First-principles data

Compound; Symmetry; Case; experiment; Theory; Remark; Phonon-limited resistivity at 300 K [μΩ cm]
Al2CuAg; Pmm2, #25; -; -; DFT-PBEsol; -; 8.8
Al; Fm-3m; -2% uniaxial strain along [001]; unstrained Al (Fm-3m): resistivity = 2.82 μΩ cm (bulk); DFT-PBEsol; -; 2.3
CdAg2; R-3m, #166; constrained to the Ag2In lattice; -; DFT-PBEsol; -; 5.1
LiGa; Fd-3m; -1% biaxial strain in the (001) plane; -; DFT-PBEsol; doubtful; 35.7
β-molybdenum diboride; -; (0001) biaxial strain, ε = +1%; unstrained MoB2 (hexagonal, P6/mmm): resistivity = 45 μΩ cm; DFT-PBEsol; -; 9.7
NaCl-type scandium phosphide; -; -; -; DFT (r2SCAN); -; 15.9
TiP; P63/mmc; -; -; DFT (r2SCAN); -; 27.3
Pt; Fm-3m; -; resistivity = 10.6 μΩ cm (bulk); DFT-PBEsol; -; 8.3
rock salt zirconium carbide; -; -; resistivity = 63 μΩ cm (fcc, pyrolytic deposit); DFT-PBEsol; -; 16.1
B2 InPd; -; -; -; DFT-PBEsol; -; 12.4
ε-ZrH2; I4/mmm; -1.2% uniaxial strain along [100]; -; DFT (r2SCAN); -; 16.2
fcc zirconium; -; -; Zr (α, hcp, P63/mmc): resistivity = 41 μΩ cm (298 K); DFT-PBEsol; doubtful; 30.9